DFT results

Formula & System & Method & Remark & Jump barrier into an adjacent tantalum vacancy [eV] & Vacancy-mechanism activation energy referenced to Ta self-diffusion, ΔE$_{m}$ − E$_{b}$ with E$_{b}$ positive for attraction [eV] \\
\hline
Sn_Ta in a-Ta$_{36}$Si$_{14}$N$_{50}$ & mean of the per-site values & RPBE on r2SCAN geometries & not checked against measurements; a learned potential made the glass; some hops don't start from their lowest state; some hops end in hardly any well; the glass settled further at some sites; only 1 site gave a value; sites were chosen for an easy hop of the host's atom & 0.40 & -1.49 \\
Ag on Ta's site in amorphous Ta50Si20N30 & mean over sites & RPBE on r2SCAN geometries & not checked against measurements; a learned potential made the glass; some hops end in hardly any well; only 2 sites gave a value; sites were chosen for an easy hop of the host's atom & 0.53 & -1.78 \\